Formula & Case & Functional & Remark & Result \\
\hline
interstitial O in amorphous InGaZnO4 of low density (5.24 g/cm³) & at a site where it rests at charge 0 as a peroxide ion, with O bonded to In at 2.14 Å, In at 2.15 Å, and O bonded to Zn at 2.04 Å, In at 2.28 Å, Fermi level at the conduction band minimum, against ½O2 & hybrid DFT (HSE06) & a learned potential made the glass; not checked against measurements, and a related check on crystals missed; one site in one model & formation energy (charge 0) 0.97 eV \\
COOH adsorbed on Mo(110) precovered with 1.7 PhEt per nm² & 1.75 nm² cell, PhEt: ethylbenzene & rev-vdW-DF2 & this method missed its lab check on clean surfaces; the search may have missed a lower arrangement of the layer & formation energy (against H2O(g), CH4(g) and H2(g)) 0.42 eV \\
RuO/Ru(10$\bar{1}$5) adsorption system & - & RPBE//rev-vdW-DF2 & the same calculation in rev-vdW-DF2 missed its lab check & formation energy (against Ru(s), H2O(g) and H2(g)) -0.05 eV \\